First-principles data

r²SCAN-D4/SMD//B3LYP-D4 gives the aqueous cleavage of the Ge-H bond of GeH(GeH3)2-H (a cluster model of germanium) by two HF (adduct-free direct pathway, 1 M etchant as a preformed complex, 3 added explicit waters) (remark: this method missed its lab check) a reactant-complex free energy at 25 °C, referenced to the free reactants of 29.8 kJ mol⁻¹, an activation free energy ΔG‡ for Ge–H scission with Ge–F bond formation and 4 H transfers at 25 °C (referenced to infinitely separated reactants) of 125.3 kJ mol⁻¹ and a G(product complex) − G(separated reactants) at 25 °C of 25.6 kJ mol⁻¹. LAK with a full core hole on r²SCAN geometries predicts that an O atom (neighbours Zn at 1.86 Å (which has 4 O), Zn at 1.94 Å (4 O), In at 2.06 Å (4 O)) in amorphous In-Ga-Zn oxide (In:Ga:Zn = 4:2:3) (defect-free, quenched sample 3, 1 eV broadening, energy scale calibrated to ZnO's measured peak) (remark: not checked against measurements; a learned potential made the glass) has a cross section at the 1st of 3 maxima in the O K-edge NEXAFS spectrum of 0.83 Mb, a X-ray absorption cross-section σ at the 2nd of 3 O K-edge peaks of 1.09 Mb and an O K-edge absorption cross section at the 3rd of 3 peaks of 0.44 Mb. scalar-relativistic ωB97M-V gives an isolated neutral Y–Y atom pair (lowest-lying state found, measured from the free-atom dissociation limit) (remark: not checked against measurements) an interaction potential at an internuclear distance of 1.3 Å of 61.18 eV, an interaction potential at an internuclear distance of 1.4 Å of 41.10 eV, an interaction potential at an internuclear distance of 1.5 Å of 27.62 eV, an interaction potential at an internuclear distance of 1.6 Å of 18.49 eV, an interaction potential at an internuclear distance of 1.8 Å of 7.697 eV and an interaction potential at an internuclear distance of 2 Å of 2.676 eV. DFT (PBEsol) predicts that the (132) surface of NiSi2 (fluorite structure, unreconstructed, terrace ending in a whole Si-Ni-Si layer, vicinal to (111), lowest-energy edge termination in PBEsol at midway chemical potentials, whose least coordinated atom is Si with 5 neighbours, stoichiometric) (remark: not checked against measurements) has an E_vac − EF of 4.82 eV. LAK on r²SCAN geometries gives a Ga atom (with a share of the trapped electrons; neighbours O at 1.89, 1.91 and 1.95 Å; nearest metal Ga at 2.57 Å; 1.49 Å from the defect) at an O vacancy (charge 0; the missing O was bonded to 1 In and 2 Ga; nearest metals Ga at 1.5 Å, Ga at 1.7 Å, In at 2.4 Å, In at 3.2 Å and Ga at 3.6 Å) in InGaZnO4 quenched into the amorphous state at 3 K ps⁻¹ (remark: such values missed their lab check; a learned potential made the glass; the sign means little, as η is near 1) a ⁷¹Ga C_Q of -17.6 MHz and an electric-field-gradient (EFG) asymmetry η of 0.88. rev-vdW-DF2 predicts that F adlayer on the Ru(0001) surface (surface cell area 1.02 nm²) has a Φ at 7.9 adsorbates per nm² of 7.07 eV, a Δq_Bader per adsorbate (mean, negative for electron gain) at 7.9 nm⁻² of -0.57 e, a Φ at 9.8 adsorbates per nm² of 7.27 eV, a Δq_Bader per adsorbate (mean, negative for electron gain) at 9.8 nm⁻² of -0.57 e, a Φ at 11.8 adsorbates per nm² of 7.50 eV and a Δq_Bader per adsorbate (mean, negative for electron gain) at 11.8 nm⁻² of -0.56 e. DFT (r2SCAN) predicts that an O atom (bonded to 4 Zn; 3.36 Å from the defect) at an O vacancy holding two H (charge 0; as two H on metals; the missing O was bonded to 4 Zn; nearest metals Zn at 1.9 Å, Zn at 2.0 Å, Zn at 2.1 Å, Zn at 2.1 Å and Zn at 3.7 Å) in amorphous In-Ga-Zn oxide (In:Ga:Zn = 1:1:4) (remark: such values missed their lab check; a learned potential made the glass; includes a lasting rearrangement of the glass) has a ¹⁷O quadrupole coupling C_Q (eQV_zz/h) of 3.15 MHz and an electric-field-gradient (EFG) asymmetry η of 0.43. optB88-vdW//r²SCAN+rVV10 gives the reaction C6H5S* + H2 → PhSH + H* at a full inhibitor layer of benzenethiol (bound by PhSH + OH* → C6H5S* + H2O; 2.7 per nm²) on a-Al2O3 with an OH site density of 7.2 sites/nm² (1.11 nm² supercell) (remark: r2SCAN+rVV10 missed its lab check on layers' densities and losses; a higher saddle may lie on the way; includes a surface proton's move; one patch of a glass that a learned potential made; other bonds change too; the reference surface relaxed to a lower form; the slab has a lower form) an activation energy Ea referenced to the adsorbed state of 1.43 eV.